First-principles data

Task: estimate the DFT-PBE result for β-tridymite silicon dioxide (applied [0001]–[1-100] shear of +2.25%).
Answer: mean electron mass 0.59 electron masses
In the lab, SiO2 (amorphous) shows an electron mass of 0.5 m_e (film, tunnelling effective mass, thermally grown thin oxide, Fowler-Nordheim tunnelling).

Task: estimate the DFT (LDA) result for zinc-blende Si0.5Ge0.5 (space group F-43m, cubic) (uniaxial strain ε = -1% along [111]) (remark: doubtful: the k-points may have missed a band edge, or a crossing of bands).
Answer: mean electron mass 0.27 electron masses

Task: estimate the DFT (r2SCAN) result for cubic yttrium(III) oxide (+2.4% biaxial strain in (001), no Poisson relaxation).
Answer: mean electron mass 0.53 electron masses

Task: estimate the DFT-PBE result for ordered Cd0.2Zn0.8S (space group I-4m2, tetragonal) (+3% biaxial strain in (110), no Poisson relaxation).
Answer: mean electron mass 0.15 electron masses

Task: estimate the PBE+D3(BJ) result for CrO3 (chromium(VI) oxide) (space group Ama2, orthorhombic) (remark: doubtful).
Answer: mean electron mass 6.39 electron masses

Q: What does DFT-PBEsol give for ordered InCl0.75Br0.25 (space group P4/mmm, tetragonal) (1.5 GPa) (remark: doubtful)?
A: The mean electron mass is 0.11 electron masses.

Task: estimate the rVV10 result for GeBiSb3S7 (space group P3m1, trigonal).
Answer: mean electron mass 0.21 electron masses

Q: What does optB88-vdW give for LiAuO (space group Fddd) (remark: doubtful: it relaxed to a cell whose proportions differ from the given one's by over 8%)?
A: The mean electron mass is 1.07 electron masses.

Task: estimate the DFT-PBEsol result for ordered Ge1.5Sn1.5N4 (space group Pm, monoclinic).
Answer: mean electron mass 0.16 electron masses

Task: estimate the DFT (r2SCAN) result for Zn3SSe2 (space group Cmc21, orthorhombic).
Answer: mean electron mass 0.15 electron masses

Q: What does PBE+D3(BJ) give for a 2D form of ordered Sb2Se1.5Te1.5 (biaxial strain ε∥ = +3%)?
A: The mean electron mass is 0.10 electron masses.

Q: What does WC give for ordered Sn0.75Si0.25C (space group P-43m, cubic)?
A: The mean electron mass is 0.55 electron masses.

Q: What does DFT (r2SCAN) give for MgAl2ZrO6 (space group P4/mmm, tetragonal) (remark: doubtful)?
A: The mean electron mass is 0.71 electron masses.

Task: estimate the r²SCAN+D3(BJ) result for Ga2SeS (space group R3m) (+2.25% shear strain between [1-100] and [0001]) (remark: doubtful).
Answer: mean electron mass 0.40 electron masses

Q: What does DFT-PBE give for cubic Ba2BiTaO6 (uniaxial strain ε = +0.75% along [001])?
A: The mean electron mass is 0.67 electron masses.

Q: What does DFT-PBE give for double perovskite Ca2TiSiO6?
A: The mean electron mass is 0.98 electron masses.